Calculated properties

PbYAgF₆ (space group P3̄1c, trigonal) was studied in r²SCAN, where its mean electron mass equals 0.83 m_e.
Within r²SCAN+rVV10, C₆H₁₈Cl₂N₆Pt (space group P2₁/c, monoclinic) is found to have a mean electron mass of 14.00 m_e.
C₃₀H₂₂N₂ (space group P1̄, triclinic) was studied in r²SCAN+rVV10, where its mean electron mass equals 6.10 m_e.
Within r²SCAN, K₃Pb₂PaO₆ (space group P3̄m1, trigonal) is found to have a mean electron mass of 1.50 m_e.
Within r²SCAN, Ca2FeN2 (space group Pnma) is found to have a mean electron mass of 1.30 m_e.
Na4MnGe2Se6 (space group C2) was studied in r²SCAN, where its mean electron mass equals 0.82 m_e.
ZnMnSiO4 (space group Cmcm) was studied in r²SCAN+U, where its mean electron mass equals 0.38 m_e.
C4H6O4 (space group P21/c) was studied in r²SCAN+rVV10, where its mean electron mass equals 4.60 m_e.
Within r²SCAN+rVV10, Tl2InPuBr8 (space group P2/m) is found to have a mean electron mass of 22.00 m_e.
Within r²SCAN, CuZn₂F₆ (space group P2₁/c, monoclinic) is found to have a mean electron mass of 43.00 m_e.
SrLa₂Co₃O₉ (space group P1̄, triclinic) was studied in r²SCAN+U, where its mean electron mass equals 1.20 m_e.
Within r²SCAN, NaSr₃BiO₆ (space group R3̄c, rhombohedral) is found to have a mean electron mass of 0.52 m_e.